First-principles data

[PBE] InGaB2N4 in P-42m: calculated E_gap = 1.8 eV